Calculated properties

When scandium gallium aluminum nitride (Sc₃GaAl₄N₈) (space group Cm) (under biaxial strain of +2% in the (010) plane) is calculated with GW (G0W0@r²SCAN), the theoretical lowest direct band-gap energy E_dir is 4.455 eV.
When O₅SeSn (space group C2/c) (P = 1.5 GPa) is calculated with DFT (PBEsol), the theoretical lowest direct band-gap energy E_dir is 1.884 eV.
We ran GW (G0W0@r²SCAN) on Li9BiSb2 (space group Immm) (-0.75% biaxial strain in the (001) plane) and found that its theoretical lowest direct band-gap energy E_dir is 1.305 eV.
When LiInGa4Se8 (space group P-42m) is calculated with optB86b-vdW, the theoretical lowest direct band-gap energy E_dir is 0.908 eV.
When CdHg₂S₂Se (space group R3m) is calculated with CAM-B3LYP, the theoretical lowest direct band-gap energy E_dir is 3.064 eV.
When CdGeSe₄Zn (space group I4̄) (-4.5% (001) biaxial strain, out-of-plane dimension fixed) is calculated with DFT (PBEsol), the theoretical lowest direct band-gap energy E_dir is 0.867 eV.
When BLiSe₂ (space group I4̄2d) is calculated with EV93, the theoretical lowest direct band-gap energy E_dir is 2.361 eV.
We ran evGW@r²SCAN on rubidium lithium molybdenum oxide (RbLiMoO₄) (space group P6₃) and found that its theoretical lowest direct band-gap energy E_dir is 7.676 eV.